Computed values

1. MgCuP (P4/nmm, no. 129), P-site Si (Si_{P}), 12.5% Si: HSE06 theoretical HOMO-LUMO energy gap ΔE_HL 0.000 eV
2. CuHgSeBr (Pmma, no. 51), Hg-site In (In_{Hg}) (site 2 of 2), 1 in 8: r2SCAN+D3(BJ) substitution energy 0.18 eV
3. LaSc2Zn (P4/mmm, no. 123), Sc-site Zr (Zr_{Sc}), 1 in 16: r²SCAN unit cell dimension a 3.376 Å, unit cell dimension c 8.642 Å, mean dopant-site bond length (CN = 13) 3.258 Å, ΔV/V (per-atom volumes) -0.432 %
4. ordered In0.875Ga0.125Se0.75S0.25 (P3m1, no. 156), In-site Cd (Cd_{In}) (site 2 of 7), 1 in 21: rVV10 substitution energy 0.61 eV